[VASP (PBEsol, Makov-Payne)] HfO2 with an O vacancy on a threefold site next to Nb and Mg (Δμ(O) = −2 eV) (remark: Fermi level 2 eV below the conduction edge): formation energy of the defect = 2.15 eV